* white tin (tin), (001) slab, 8.7 Å film: r²SCAN (remark: doubtful) density of states within about 0.2 eV of the Fermi energy 0.449 states/eV per atom
* ordered NiGe0.5Si0.5, (001)-oriented film, about 12 Å thick (on the ordered crystal's own axes), with Hf for the outermost Ge: WC density of states within about 0.2 eV of the Fermi energy 0.525 states/eV per atom
* SnSTe in P3m1, 2D slab, 2 layers: PBEsol+D3 density of states within about 0.2 eV of the Fermi energy 0.350 states/eV per atom
* L12 Au3Cu(111) slab, 4.6 Å film: SCAN density of states within about 0.2 eV of the Fermi energy 0.301 states/eV per atom
* C49 hafnium disilicide(100) slab, 9.1 Å film: r²SCAN density of states within about 0.2 eV of the Fermi energy 0.476 states/eV per atom
* NbWS4 in Pm, 2D slab, 2 layers: PBE density of states within about 0.2 eV of the Fermi energy 0.368 states/eV per atom
* CoGa2(001) slab in P4/mmm, 11.4 Å film: PBE density of states within about 0.2 eV of the Fermi energy 0.678 states/eV per atom
* RuCoGeSi in P21, (001) surface, 9.4 Å film: LDA density of states within about 0.2 eV of the Fermi energy 0.892 states/eV per atom, spin polarisation in the vicinity of the Fermi level -14.03 %, largest atomic spin magnetic moment 0.378 μB
* hcp scandium(0001) slab in P63/mmc, 20.3 Å film: PBE density of states within about 0.2 eV of the Fermi energy 2.253 states/eV per atom
* W2MoSi6(010) slab in Fmmm, 11.8 Å film: r²SCAN density of states within about 0.2 eV of the Fermi energy 0.329 states/eV per atom
* Cu2HfP2(10-11) slab in P-3m1, 8.6 Å film: r²SCAN density of states within about 0.2 eV of the Fermi energy 0.406 states/eV per atom
* L12 Ni3Fe(111) slab in Pm-3m, 8.2 Å film: PBE density of states within about 0.2 eV of the Fermi energy 0.843 states/eV per atom, spin polarisation in the vicinity of the Fermi level -69.31 %, largest atomic spin magnetic moment 2.971 μB
* B19 WIr in Pmma, (100) surface, 8.9 Å film: LDA density of states within about 0.2 eV of the Fermi energy 0.797 states/eV per atom
* Au2CuSn3(11-20) slab in R-3c, 7.4 Å film: PBEsol (remark: doubtful) density of states within about 0.2 eV of the Fermi energy 0.582 states/eV per atom
* Zr4CN3 in C2/m, (010) surface, 6.5 Å film: PBE density of states within about 0.2 eV of the Fermi energy 0.459 states/eV per atom
* Mn2Al5(100) slab in P4/mbm, 8.8 Å film: PBEsol density of states within about 0.2 eV of the Fermi energy 0.571 states/eV per atom, spin polarisation in the vicinity of the Fermi level -26.38 %, largest atomic spin magnetic moment 2.836 μB
* MgIn2, (010)-oriented film, about 9 Å thick ({001} on the underlying tetragonal axes), with Cd for the outermost In: PBEsol density of states within about 0.2 eV of the Fermi energy 0.603 states/eV per atom
* NiCu2(001) slab in Immm, 11.2 Å film: r²SCAN (remark: doubtful) density of states within about 0.2 eV of the Fermi energy 0.609 states/eV per atom
* ordered W0.5Mo0.5Si2 in P4/mmm: PBEsol density of states within about 0.2 eV of the Fermi energy 0.087 states/eV per atom
* chromium metal (Cr), (111)-oriented film, about 7 Å thick, with Mn for the outermost Cr: LDA (remark: doubtful) density of states within about 0.2 eV of the Fermi energy 0.951 states/eV per atom, spin polarisation in the vicinity of the Fermi level 12.32 %, largest atomic spin magnetic moment 2.430 μB
* NbIrSi(001) slab in Pnma, 10.9 Å film: revPBE density of states within about 0.2 eV of the Fermi energy 0.691 states/eV per atom
* rock-salt hafnium mononitride(001) slab, 15.9 Å film: PBE density of states within about 0.2 eV of the Fermi energy 0.328 states/eV per atom
* body-centered cubic strontium(110) slab, 9.9 Å film: LDA (remark: doubtful) density of states within about 0.2 eV of the Fermi energy 1.019 states/eV per atom
* CoAl5, (001) film, about 13 Å thick ({111} on the underlying cubic axes): PW91 density of states within about 0.2 eV of the Fermi energy 0.533 states/eV per atom
* YZrCl2 in R3m, 2D slab, 1 layer: r2SCAN+D3(BJ) density of states within about 0.2 eV of the Fermi energy 0.780 states/eV per atom
* fcc Ir in Fm-3m, (111) surface, 4.5 Å film: PBE density of states within about 0.2 eV of the Fermi energy 1.510 states/eV per atom
* TaWMo(010) slab in Fmm2, 11.5 Å film: PBE density of states within about 0.2 eV of the Fermi energy 0.723 states/eV per atom
* NaHg(001) slab in Cmcm, 10.7 Å film: PBEsol+D3(BJ) density of states within about 0.2 eV of the Fermi energy 0.365 states/eV per atom
* CoNiGeSi in P21: WC density of states within about 0.2 eV of the Fermi energy 0.474 states/eV per atom
* orthorhombic palladium diselenide(100) slab in Pbca, 15.8 Å film: LDA density of states within about 0.2 eV of the Fermi energy 0.577 states/eV per atom
* NaPb in P4/mmm, (110) surface, 7.1 Å film: PBE+SOC density of states within about 0.2 eV of the Fermi energy 0.679 states/eV per atom
* LaFeSi(100) slab in P4/nmm, 4.0 Å film: PBEsol (remark: doubtful) density of states within about 0.2 eV of the Fermi energy 1.374 states/eV per atom